Relaxed structures from a DFT study of interstitial Cu near the interface of HfO2/SiO2 on Si(001) (model 2)

They can include metastable forms and reference structures, such as a clean host or a free molecule. Learned potentials proposed many of the starting structures, and made any amorphous part.

A periodic cell (CuH4Hf33O130Si122, charge +1), relaxed in r2SCAN:
290
Lattice="10.8885 0 0 0 10.8885 0 -0.2638 -0.329 39.0348" pbc="T T T"
O 7.943 7.923 0.124
O 2.725 8.036 0.202
O 2.664 2.511 0.32
Si 9 9.124 0.516
Si 7.337 1.589 0.63
Si 6.854 6.798 0.618
Si 1.638 6.863 0.568
Si 1.57 1.367 0.727
Si 8.967 3.39 0.704
Si 3.835 9.149 0.7
Si 3.75 3.645 0.754
Si 10.761 7.983 1.705
Si 5.455 2.479 1.847
Si 10.767 2.481 1.936
Si 8.031 5.188 1.894
Si 2.625 5.268 2.008
Si 5.365 7.964 2.008
Si 2.67 10.674 2.022
Si 8.081 10.704 2.009
Si 9.461 6.594 3.179
Si 1.21 9.289 3.239
Si 4.086 1.154 3.297
Si 1.215 3.897 3.303
Si 6.69 3.875 3.308
Si 9.511 1.094 3.362
Si 4.023 6.579 3.359
Si 6.688 9.367 3.353
Si 2.659 2.531 4.612
Si 8.094 2.503 4.638
Si 10.769 5.266 4.649
Si 2.602 7.956 4.628
Si 8.107 7.956 4.603
Si 5.358 5.21 4.705
Si 10.836 10.63 4.704
Si 5.347 10.693 4.731
Si 1.32 1.149 5.997
Si 6.738 1.169 6.038
Si 3.983 3.868 6.047
Si 9.429 3.88 6.011
Si 1.265 6.601 6.011
Si 6.743 6.6 5.998
Si 3.956 9.311 6.026
Si 9.441 9.293 6.035
Si 10.824 2.511 7.343
Si 5.377 2.524 7.397
Si 2.622 5.249 7.385
Si 8.078 5.242 7.378
Si 5.35 7.946 7.356
Si 10.808 7.944 7.393
Si 2.633 10.683 7.398
Si 8.081 10.678 7.385
Si 4.015 1.149 8.733
Si 9.455 1.165 8.724
Si 1.27 3.876 8.733
Si 9.439 6.589 8.744
Si 6.711 9.301 8.727
Si 6.73 3.9 8.767
Si 3.991 6.606 8.755
Si 1.266 9.318 8.759
Si 2.661 2.527 10.069
Si 8.137 2.554 10.109
Si 10.782 5.222 10.098
Si 5.354 5.253 10.125
Si 8.077 7.948 10.099
Si 2.638 7.976 10.136
Si 5.362 10.665 10.081
Si 10.759 10.658 10.097
Si 6.762 1.141 11.38
Si 1.265 1.156 11.361
Si 1.227 6.591 11.448
Si 4.013 3.866 11.473
Si 6.731 6.608 11.491
Si 4.02 9.346 11.498
Si 9.398 9.304 11.501
Si 9.472 3.911 11.552
Si 0.021 2.494 12.807
Si 5.443 2.465 12.755
Si 2.603 5.243 12.781
Si 2.588 10.743 12.759
Si 8.037 10.711 12.834
Si 8.049 5.265 12.923
Si 10.741 7.913 12.857
Si 5.424 8.009 12.864
Si 3.967 1.227 14.092
Si 9.491 1.155 14.114
Si 4.005 6.6 14.087
Si 1.26 9.332 14.094
Si 1.367 3.832 14.234
Si 6.724 3.783 14.238
Si 6.665 9.458 14.323
Si 9.341 6.665 14.364
Si 4.958 4.874 15.315
Si 3.386 3.097 15.423
Si 10.535 4.907 15.391
Si 2.811 8.144 15.364
Si 10.652 10.513 15.44
Si 8.376 2.63 15.542
Si 4.874 10.52 15.548
Si 8.28 8.443 15.704
O 9.423 3.828 15.912
O 3.872 9.27 15.914
O 9.53 9.45 16.03
H 0.418 0.264 16.616
O 2.098 7.432 16.646
H 5.258 5.223 16.735
O 0.419 5.323 16.748
O 5.053 0.376 17.004
O 8.052 1.865 16.951
O 3.793 2.693 16.996
O 7.565 8.306 17.199
Si 1.181 6.465 17.533
Si 4.646 1.669 17.91
O 0.028 7.371 18.218
Si 7.604 1.444 18.45
O 7.572 10.694 18.539
O 6.081 2.05 18.614
O 2.113 5.631 18.576
Si 7.576 9.082 18.627
O 3.876 7.444 19.123
O 3.586 1.489 19.159
O 6.33 8.515 19.538
O 8.881 8.579 19.467
O 4.181 9.968 19.45
O 8.64 2.024 19.568
Si 10.352 7.903 19.616
Si 3.057 6.188 19.742
Si 4.759 8.542 19.913
Si 3.64 0.344 20.264
O 4.164 5.167 20.292
O 0.572 8.785 20.33
O 10.469 3.799 20.605
O 9.979 6.597 20.58
Si 9.643 2.391 20.819
O 6.774 5.808 20.793
O 2.231 -0.113 20.984
O 10.729 1.148 21.017
O 2.014 6.574 20.958
Si 5.411 5.122 21.317
O 4.577 0.72 21.515
O 4.261 8.37 21.473
O 5.578 3.574 21.714
Hf 8.259 6.732 21.688
Hf 1.96 8.525 21.746
Hf 0.246 5.254 21.832
O 6.988 10.506 21.775
Si 1.017 0.556 21.944
O 8.783 2.446 22.21
O 9.107 8.681 22.276
Si 5.681 0.252 22.553
O 6.821 7.973 22.655
Si 7.691 9.375 22.711
O 0.68 10.032 22.725
O 9.176 5.459 22.81
O 5.076 5.768 22.835
O 1.656 1.605 22.951
O 0.568 7.373 23.017
O -0.001 3.759 23.116
O 2.06 5.036 23.17
O 6.071 1.518 23.507
Hf 5.405 3.567 23.649
Hf 4.921 7.749 23.64
O 2.915 8.212 23.565
O 5.367 10.005 23.706
Hf 9.11 3.352 23.931
Hf 10.375 8.874 24.039
O 8.084 10.035 24.143
Hf 1.63 3.208 24.151
O 7.2 4.016 24.316
O 3.694 2.818 24.359
Hf 1.969 6.574 24.497
O 8.96 7.728 24.997
O -0.115 2.437 25.245
O 3.825 6.571 25.221
Hf 6.676 0.411 25.26
O 8.27 1.882 25.29
O 6.159 7.529 25.305
O 0.644 5.262 25.39
O 0.056 10.277 25.429
O 0.67 7.859 25.673
O 5.233 4.38 25.915
O 9.11 4.49 25.964
Hf 9.964 6.353 26.143
O 5.842 1.959 26.218
O 2.055 3.387 26.175
Hf 9.81 0.857 26.3
Hf 7.186 3.6 26.431
Hf 7.522 8.588 26.45
Hf 3.92 2.741 26.468
O 5.713 10.031 26.462
O 8.213 10.521 26.596
Hf 5.2 6.302 26.766
Hf 0.233 3.733 27.044
Hf 1.18 9.431 27.127
O 3.32 0.952 27.23
O 3.073 8.823 27.326
O 9.015 7.62 27.504
O 6.887 5.256 27.556
O 9.738 2.332 27.719
O 0.055 0.051 27.908
O -0.155 5.59 27.902
O 6.312 7.782 27.868
Hf 4.52 10.166 28.149
O 3.848 6.187 28.265
O 7.276 2.824 28.363
O 3.839 3.455 28.378
O 1.125 2.72 28.545
O 0.803 8.098 28.571
O 6.487 10.138 29.108
Hf 2.842 1.768 29.203
Hf 9.968 7.138 29.298
Hf 2.766 7.674 29.274
O 2.452 10.364 29.289
O 4.684 0.935 29.355
Hf 10.514 1.398 29.459
Hf 7.185 4.548 29.532
Hf 6.631 1.297 29.625
O 4.457 8.642 29.657
O 8.638 0.787 29.816
O 8.903 5.475 29.792
Hf 6.398 8.148 29.901
Hf 4.112 4.727 30.014
O 5.915 6.047 30.013
O 8.553 8.398 30.116
O 5.676 3.261 30.298
O 2.687 6.006 30.522
O 1.402 1.316 30.559
O 10.594 10.356 30.772
O 2.933 3.21 30.89
O -0.129 6.521 31.04
O 10.468 2.921 31.062
O 2.015 8.295 31.144
Hf 8.645 10.208 31.243
Hf 1.729 10.261 31.224
O 7.859 3.876 31.425
O 6.846 1.193 31.585
Hf 9.724 4.79 31.617
O 6.788 9.263 31.68
O 3.494 -0.084 32.028
Hf 1.351 2.757 32.059
O 4.951 4.777 32.199
Hf 6.217 2.975 32.311
Hf 1.588 6.589 32.274
O 0.82 4.64 32.521
O 5.393 7.476 32.557
O 1.084 0.723 32.928
Si 6.195 8.786 33.118
Si 4.764 6.081 33.169
O 8.922 10.334 33.215
O 9.032 5.452 33.34
Si 4.22 0.238 33.419
O 3.205 6.311 33.409
O 4.826 1.758 33.463
O 0.622 7.69 33.601
O 5.267 9.939 33.776
O 6.81 3.525 34.139
O 7.414 8.463 34.145
Si 1.593 0.9 34.448
O 1.555 2.604 34.402
O 5.666 5.912 34.506
O 3.076 0.299 34.617
Si 8.58 9.548 34.593
Si 9.293 5.217 34.905
Cu 4.788 2.704 35.135
O 10.172 3.842 35.061
Si 0.104 7.697 35.115
Si 6.516 4.717 35.164
O 9.928 8.916 35.254
O 0.662 0.394 35.644
Si 0.79 3.568 35.562
O 10.148 6.393 35.558
O 1.664 4.887 35.745
O 7.923 5.164 35.786
O 7.912 10.433 35.79
O 1.419 7.565 36.099
O 5.444 4.172 36.327
Si 1.953 6.16 36.737
O 0.732 2.651 36.888
O 3.578 6.122 36.931
Si 0.194 1.119 37.031
O 9.486 1.097 37.145
Si 8.323 -0.029 37.296
Si 4.687 5.09 37.51
O 7.072 0.652 38.093
O 1.146 5.854 38.118
O 8.955 9.612 38.137
O 0.843 0.404 38.313
O 5.842 5.885 38.297
H 9.064 3.466 38.353
O 3.974 3.949 38.365
H 4.192 9.425 38.526

A periodic cell (CuH4Hf33O130Si122, charge +1), relaxed in r2SCAN:
290
Lattice="10.8885 0 0 0 10.8885 0 -0.2638 -0.329 39.0348" pbc="T T T"
O 7.936 7.953 0.169
O 2.657 2.543 0.331
O 2.656 8.038 0.276
Si 7.338 1.608 0.643
Si 8.994 9.152 0.552
Si 1.569 1.392 0.745
Si 8.961 3.412 0.723
Si 6.837 6.838 0.657
Si 1.574 6.876 0.701
Si 3.789 9.15 0.733
Si 3.738 3.677 0.785
Si 10.722 8.021 1.792
Si 5.446 2.498 1.859
Si 8.014 5.209 1.911
Si 10.759 2.5 1.954
Si 5.34 7.99 2.042
Si 8.067 10.732 2.036
Si 2.611 5.273 2.076
Si 2.656 10.7 2.051
Si 9.426 6.609 3.226
Si 4.077 1.178 3.318
Si 1.193 3.903 3.346
Si 6.677 3.893 3.325
Si 1.198 9.325 3.286
Si 9.501 1.117 3.385
Si 4.012 6.6 3.401
Si 6.67 9.393 3.379
Si 2.646 2.543 4.642
Si 8.079 7.976 4.637
Si 8.082 2.525 4.658
Si 5.35 5.226 4.733
Si 10.748 5.282 4.681
Si 2.589 7.98 4.662
Si 10.819 10.66 4.742
Si 5.333 10.718 4.757
Si 1.308 1.169 6.031
Si 9.411 3.897 6.039
Si 1.249 6.62 6.036
Si 6.724 6.618 6.031
Si 6.727 1.192 6.059
Si 3.97 3.886 6.071
Si 3.944 9.334 6.052
Si 9.423 9.312 6.06
Si 5.364 2.543 7.418
Si 10.81 2.532 7.369
Si 2.608 5.268 7.405
Si 8.063 5.26 7.404
Si 5.333 7.966 7.383
Si 10.792 7.963 7.415
Si 2.619 10.701 7.425
Si 8.066 10.699 7.406
Si 9.441 1.182 8.744
Si 6.698 9.32 8.747
Si 4.004 1.168 8.752
Si 1.256 3.897 8.753
Si 6.715 3.918 8.789
Si 3.974 6.624 8.776
Si 9.427 6.607 8.764
Si 1.252 9.334 8.779
Si 2.649 2.545 10.084
Si 8.123 2.571 10.127
Si 10.769 5.241 10.117
Si 5.339 5.271 10.142
Si 8.064 7.966 10.115
Si 5.349 10.684 10.099
Si 10.745 10.674 10.113
Si 2.624 7.993 10.155
Si 1.254 1.172 11.371
Si 6.75 1.158 11.395
Si 3.999 3.883 11.487
Si 1.215 6.609 11.465
Si 6.719 6.624 11.502
Si 9.386 9.32 11.515
Si 4.007 9.363 11.513
Si 9.459 3.928 11.567
Si 0.01 2.508 12.815
Si 5.428 2.483 12.766
Si 2.59 5.259 12.794
Si 8.025 10.727 12.844
Si 2.574 10.761 12.77
Si 8.035 5.28 12.933
Si 10.729 7.931 12.87
Si 5.414 8.026 12.873
Si 3.954 1.243 14.101
Si 9.482 1.169 14.12
Si 3.996 6.617 14.093
Si 1.248 9.35 14.104
Si 1.355 3.844 14.241
Si 6.709 3.799 14.247
Si 6.655 9.472 14.331
Si 9.33 6.678 14.368
Si 4.946 4.893 15.325
Si 3.376 3.114 15.431
Si 10.518 4.916 15.391
Si 2.803 8.161 15.366
Si 8.36 2.641 15.541
Si 10.64 10.529 15.451
Si 4.865 10.534 15.55
Si 8.271 8.453 15.706
O 9.405 3.84 15.914
O 3.862 9.286 15.919
O 9.519 9.463 16.034
H 0.402 0.28 16.628
O 2.088 7.439 16.639
H 5.245 5.242 16.744
O 0.404 5.328 16.745
O 8.035 1.867 16.944
O 5.05 0.394 17.001
O 3.792 2.713 17.001
O 7.559 8.306 17.198
Si 1.17 6.471 17.523
Si 4.642 1.683 17.911
O 0.017 7.382 18.198
Si 7.596 1.445 18.445
O 7.561 10.696 18.531
O 6.076 2.058 18.617
O 2.106 5.628 18.554
Si 7.57 9.085 18.624
O 3.877 7.436 19.086
O 3.576 1.491 19.151
O 4.17 9.963 19.416
O 6.322 8.517 19.527
O 8.874 8.581 19.466
O 8.643 2.019 19.552
Si 10.348 7.907 19.602
Si 3.061 6.181 19.712
Si 4.748 8.539 19.882
Si 3.64 0.336 20.245
O 4.172 5.158 20.249
O 0.57 8.787 20.312
O 10.474 3.788 20.581
O 9.985 6.594 20.556
Si 9.65 2.38 20.801
O 6.784 5.8 20.75
O 2.022 6.567 20.93
O 2.237 -0.127 20.97
O 10.737 1.136 20.994
Si 5.422 5.112 21.27
O 4.244 8.364 21.438
O 4.593 0.708 21.482
O 5.595 3.562 21.664
Hf 8.263 6.723 21.659
Hf 1.967 8.514 21.721
Hf 0.25 5.245 21.807
O 7.005 10.501 21.783
Si 1.019 0.542 21.926
O 8.791 2.426 22.191
O 9.105 8.674 22.285
Si 5.676 0.234 22.54
O 6.811 7.951 22.613
Si 7.68 9.349 22.712
O 0.683 10.02 22.711
O 9.179 5.447 22.775
O 5.08 5.749 22.791
O 1.662 1.592 22.929
O 0.573 7.352 22.985
O 0.002 3.749 23.089
O 2.06 5.021 23.137
O 6.055 1.502 23.497
O 2.908 8.2 23.538
Hf 5.41 3.579 23.598
Hf 4.915 7.747 23.608
O 5.333 9.975 23.663
Hf 9.12 3.335 23.911
Hf 10.406 8.845 24.026
Hf 1.629 3.196 24.123
O 8.018 9.966 24.177
O 3.703 2.822 24.316
O 7.206 3.998 24.271
Hf 1.972 6.556 24.471
O 8.976 7.698 24.971
O -0.115 2.419 25.211
O 3.824 6.561 25.189
Hf 6.68 0.424 25.253
O 8.279 1.872 25.271
O 6.153 7.532 25.258
O 0.661 5.235 25.374
O 0.055 10.246 25.429
O 0.677 7.83 25.637
O 5.237 4.402 25.855
O 9.109 4.49 25.922
O 2.06 3.349 26.146
Hf 9.987 6.342 26.138
O 5.851 1.975 26.214
Hf 9.823 0.845 26.294
Hf 3.946 2.775 26.404
Hf 7.188 3.627 26.39
Hf 7.56 8.588 26.369
O 5.7 10.059 26.434
O 8.221 10.522 26.588
Hf 5.19 6.332 26.742
Hf 0.24 3.719 27.021
Hf 1.198 9.407 27.143
O 3.108 8.84 27.236
O 3.36 1.01 27.283
O 6.867 5.264 27.528
O 9.012 7.601 27.486
O 9.767 2.328 27.694
O 6.328 7.807 27.787
O 0.102 0.059 27.896
O -0.18 5.549 27.89
Hf 4.508 10.179 28.117
O 7.302 2.84 28.307
O 3.898 3.559 28.303
O 3.855 6.262 28.272
O 1.143 2.752 28.538
O 0.79 8.006 28.504
O 6.513 10.176 29.033
Hf 2.941 1.956 29.177
Hf 9.968 7.137 29.298
Hf 2.762 7.791 29.316
O 2.354 10.033 29.259
O 4.638 0.878 29.449
Hf 10.562 1.399 29.443
Hf 6.641 1.308 29.544
Hf 7.212 4.537 29.505
O 4.519 8.666 29.629
O 8.653 0.818 29.682
O 8.909 5.48 29.799
Hf 6.472 8.184 29.796
Hf 4.182 4.856 29.965
O 5.995 6.102 29.968
O 8.612 8.471 30.076
O 5.673 3.259 30.228
O 1.56 1.292 30.5
O 2.832 6.132 30.616
O 2.922 3.368 30.796
O 10.541 10.521 30.829
O 10.544 2.89 31.043
O -0.111 6.439 31.042
O 1.816 8.256 31.159
Hf 1.667 10.231 31.204
Hf 8.559 10.336 31.236
O 7.877 3.811 31.364
O 6.974 1.14 31.502
Hf 9.715 4.722 31.609
O 6.795 9.205 31.63
Hf 1.433 2.768 32.016
O 5.038 4.848 32.069
O 3.401 10.415 32.102
Hf 6.148 2.908 32.26
Hf 1.569 6.534 32.272
O 0.826 4.602 32.552
O 5.185 7.614 32.614
O 4.591 1.756 32.831
O 1.179 0.84 32.947
Si 4.828 6.097 33.093
Si 6.155 8.848 33.083
O 8.849 10.379 33.216
Si 4.205 0.257 33.278
O 8.999 5.336 33.345
O 3.244 6.063 33.489
O 0.646 7.527 33.697
O 5.401 10.132 33.713
O 6.523 3.368 34.148
O 7.36 8.467 34.112
O 5.865 5.934 34.327
Si 1.711 0.988 34.471
O 1.639 2.689 34.499
O 3.206 0.429 34.59
Si 8.514 9.555 34.572
Cu 3.512 4.74 34.949
Si 9.215 5.13 34.919
O 10.174 3.813 35.101
Si 6.401 4.625 35.116
Si -0.007 7.64 35.152
O 9.878 8.904 35.185
Si 0.769 3.559 35.638
O 9.985 6.365 35.59
O 0.782 0.425 35.653
O 7.842 4.93 35.766
O 7.876 10.393 35.817
O 1.612 4.922 35.885
O 5.189 4.433 36.231
O 1.239 7.576 36.23
Si 1.816 6.226 36.911
Si 0.228 1.093 37.038
O 0.715 2.65 36.96
O 9.518 1.047 37.094
O 3.444 6.247 37.084
Si 8.331 -0.044 37.3
Si 4.621 5.215 37.57
O 7.107 0.663 38.114
O 8.968 9.611 38.163
O 0.851 0.396 38.342
O 1.013 5.855 38.26
O 5.814 5.975 38.321
H 9.06 3.468 38.367
O 3.968 4.038 38.424
H 4.125 9.393 38.533

A periodic cell (CuH4Hf33O130Si122, charge +1), relaxed in HSE06:
290
Lattice="10.8885 0 0 0 10.8885 0 -0.2638 -0.329 39.0348" pbc="T T T"
O 7.953 7.936 0.166
O 2.729 8.057 0.246
O 2.676 2.533 0.35
Si 9.006 9.138 0.546
Si 1.64 6.888 0.599
Si 1.58 1.391 0.749
Si 7.346 1.599 0.659
Si 8.969 3.401 0.741
Si 6.857 6.822 0.655
Si 3.84 9.167 0.733
Si 3.763 3.663 0.782
Si 10.764 8 1.735
Si 5.464 2.49 1.872
Si 8.032 5.202 1.92
Si 10.774 2.496 1.962
Si 2.629 5.285 2.03
Si 5.369 7.984 2.042
Si 2.673 10.693 2.045
Si 8.088 10.717 2.036
Si 9.465 6.605 3.199
Si 4.092 1.167 3.316
Si 1.221 3.912 3.322
Si 6.695 3.886 3.328
Si 1.214 9.305 3.259
Si 9.519 1.106 3.381
Si 4.027 6.591 3.381
Si 6.694 9.383 3.379
Si 2.664 2.542 4.624
Si 2.605 7.969 4.642
Si 8.111 7.965 4.618
Si 8.099 2.513 4.65
Si 5.36 5.219 4.721
Si 10.772 5.277 4.663
Si 10.839 10.64 4.723
Si 5.35 10.706 4.75
Si 1.326 1.159 6.006
Si 6.743 1.18 6.048
Si 9.433 3.889 6.021
Si 1.268 6.611 6.021
Si 6.746 6.608 6.007
Si 3.959 9.32 6.036
Si 9.444 9.3 6.047
Si 3.986 3.876 6.059
Si 10.828 2.518 7.346
Si 5.379 2.531 7.403
Si 8.08 5.248 7.383
Si 2.623 5.256 7.389
Si 5.352 7.952 7.36
Si 10.81 7.95 7.399
Si 2.634 10.69 7.404
Si 8.083 10.684 7.389
Si 4.018 1.154 8.733
Si 9.458 1.17 8.722
Si 1.272 3.881 8.733
Si 9.44 6.593 8.745
Si 6.713 9.305 8.726
Si 6.733 3.905 8.768
Si 3.992 6.61 8.754
Si 1.268 9.323 8.759
Si 2.663 2.53 10.064
Si 8.14 2.556 10.103
Si 10.782 5.223 10.093
Si 5.353 5.255 10.118
Si 2.639 7.978 10.13
Si 8.076 7.951 10.095
Si 5.363 10.666 10.075
Si 10.758 10.66 10.09
Si 1.265 1.156 11.347
Si 6.765 1.141 11.366
Si 1.228 6.591 11.437
Si 4.015 3.866 11.466
Si 9.474 3.911 11.544
Si 6.729 6.606 11.48
Si 4.02 9.345 11.488
Si 9.398 9.306 11.491
Si 5.446 2.463 12.739
Si 2.585 10.74 12.74
Si 0.021 2.488 12.792
Si 2.601 5.241 12.767
Si 10.74 7.912 12.838
Si 5.42 8.003 12.85
Si 8.034 10.711 12.82
Si 8.046 5.261 12.905
Si 3.969 1.22 14.063
Si 9.491 1.152 14.099
Si 4 6.594 14.072
Si 1.259 9.328 14.072
Si 1.369 3.824 14.211
Si 6.728 3.777 14.219
Si 9.339 6.661 14.335
Si 6.663 9.45 14.3
Si 4.956 4.862 15.286
Si 2.805 8.14 15.345
Si 3.387 3.085 15.391
Si 10.532 4.902 15.358
Si 10.65 10.505 15.416
Si 8.379 2.629 15.526
Si 4.873 10.509 15.514
Si 8.28 8.434 15.677
O 9.421 3.831 15.884
O 3.87 9.265 15.879
O 9.531 9.436 15.992
H 0.411 0.248 16.597
O 2.083 7.444 16.63
H 5.254 5.21 16.705
O 0.423 5.327 16.704
O 8.063 1.865 16.936
O 5.058 0.365 16.965
O 3.797 2.678 16.961
O 7.571 8.299 17.174
Si 1.179 6.456 17.505
Si 4.649 1.653 17.872
O 0.019 7.338 18.205
Si 7.606 1.43 18.427
O 2.114 5.606 18.529
O 7.582 10.681 18.513
O 6.082 2.03 18.577
Si 7.569 9.071 18.601
O 3.589 1.461 19.116
O 3.894 7.385 19.07
O 4.123 9.924 19.392
O 6.307 8.522 19.5
O 8.858 8.544 19.455
O 8.633 2 19.555
Si 10.335 7.876 19.594
Si 3.059 6.147 19.7
Si 4.732 8.514 19.857
Si 3.627 0.313 20.215
O 4.152 5.125 20.269
O 0.548 8.761 20.307
O 10.458 3.766 20.59
O 9.96 6.581 20.567
Si 9.633 2.362 20.808
O 6.754 5.771 20.781
O 2.221 -0.127 20.948
O 2.006 6.542 20.905
O 10.721 1.123 21.008
Si 5.392 5.081 21.3
O 4.213 8.339 21.407
O 4.583 0.674 21.452
O 5.561 3.539 21.711
Hf 8.232 6.71 21.657
Hf 1.965 8.487 21.691
Hf 0.224 5.222 21.812
O 6.972 10.489 21.843
Si 1.014 0.526 21.921
O 8.775 2.414 22.197
O 9.052 8.689 22.326
Si 5.614 0.199 22.558
O 6.773 7.918 22.618
O 0.69 9.993 22.692
O 9.15 5.431 22.766
O 5.048 5.723 22.816
Si 7.611 9.322 22.766
O 1.641 1.567 22.942
O 0.557 7.319 22.975
O -0.024 3.738 23.107
O 2.037 4.993 23.145
O 5.966 1.459 23.537
O 2.878 8.152 23.511
Hf 5.372 3.571 23.644
Hf 4.887 7.736 23.625
O 5.233 9.917 23.634
Hf 9.086 3.331 23.914
Hf 10.4 8.811 23.985
Hf 1.602 3.171 24.14
O 7.176 3.982 24.305
O 7.872 9.903 24.257
O 3.669 2.842 24.374
Hf 1.965 6.527 24.463
O 8.97 7.684 24.945
O -0.14 2.419 25.236
O 3.806 6.588 25.217
Hf 6.626 0.447 25.302
O 8.248 1.868 25.276
O 6.138 7.533 25.276
O 0.626 5.246 25.375
O -0.028 10.236 25.39
O 0.67 7.829 25.623
O 5.227 4.416 25.907
O 9.093 4.476 25.943
Hf 9.954 6.332 26.121
O 5.821 2.009 26.248
O 2.021 3.377 26.165
Hf 9.785 0.848 26.298
Hf 7.171 3.624 26.433
Hf 7.549 8.612 26.357
Hf 3.899 2.802 26.49
O 5.659 10.063 26.458
O 8.175 10.552 26.622
Hf 5.21 6.339 26.762
Hf 0.212 3.716 27.041
Hf 1.101 9.382 27.064
O 3.325 1.027 27.258
O 3.002 8.925 27.333
O 9.065 7.679 27.443
O 6.881 5.279 27.545
O 9.734 2.311 27.715
O 6.371 7.814 27.82
O 0.059 0.036 27.879
O -0.189 5.581 27.882
O 3.842 6.252 28.246
Hf 4.482 10.25 28.161
O 7.285 2.869 28.375
O 3.812 3.529 28.391
O 1.108 2.719 28.548
O 0.8 8.095 28.559
O 6.46 10.193 29.108
Hf 2.846 1.825 29.239
O 4.704 1.024 29.346
Hf 9.954 7.155 29.272
Hf 2.761 7.718 29.264
O 2.521 10.474 29.366
Hf 10.526 1.389 29.463
Hf 7.172 4.592 29.538
Hf 6.643 1.342 29.641
O 4.462 8.675 29.604
O 8.645 0.798 29.844
O 8.891 5.515 29.79
Hf 6.412 8.219 29.837
Hf 4.109 4.783 30.029
O 5.905 6.099 29.991
O 8.566 8.442 30.08
O 5.671 3.321 30.305
O 2.678 6.059 30.51
O 1.394 1.366 30.589
O 10.614 10.396 30.773
O 2.923 3.264 30.905
O -0.138 6.559 31.022
O 10.461 2.955 31.062
O 2.015 8.345 31.134
Hf 8.674 10.216 31.256
Hf 1.761 10.316 31.252
O 7.849 3.929 31.425
O 6.837 1.258 31.594
Hf 9.719 4.825 31.61
O 6.812 9.262 31.676
O 3.514 -0.043 32.065
Hf 1.336 2.804 32.07
O 4.951 4.835 32.205
Hf 6.211 3.03 32.325
Hf 1.576 6.637 32.26
O 0.806 4.687 32.51
O 5.371 7.526 32.607
O 1.11 0.77 32.955
Si 6.205 8.821 33.124
Si 4.747 6.127 33.188
O 8.928 10.354 33.229
O 9.04 5.472 33.342
Si 4.249 0.288 33.442
O 3.184 6.336 33.398
O 4.853 1.801 33.479
O 0.631 7.729 33.609
O 5.301 9.993 33.782
O 6.785 3.573 34.161
O 7.42 8.496 34.153
O 1.55 2.647 34.428
Si 1.617 0.948 34.472
O 5.626 5.938 34.535
O 3.106 0.364 34.644
Si 8.587 9.571 34.609
Si 9.29 5.251 34.906
O 10.164 3.875 35.082
Si 0.112 7.724 35.12
Cu 4.836 2.658 35.233
Si 6.503 4.763 35.186
O 9.936 8.941 35.261
Si 0.775 3.598 35.59
O 10.153 6.422 35.552
O 0.695 0.426 35.666
O 1.653 4.909 35.786
O 7.919 5.219 35.779
O 7.922 10.444 35.816
O 1.42 7.584 36.111
O 5.468 4.22 36.373
Si 1.947 6.185 36.767
O 0.715 2.676 36.909
Si 0.205 1.138 37.05
O 3.568 6.135 36.97
O 9.5 1.096 37.164
Si 8.333 -0.022 37.322
Si 4.693 5.121 37.547
O 7.088 0.667 38.122
O 1.137 5.897 38.147
O 8.957 9.622 38.168
O 0.858 0.436 38.334
O 5.829 5.93 38.341
H 9.063 3.47 38.389
O 4.001 3.969 38.402
H 4.197 9.438 38.557
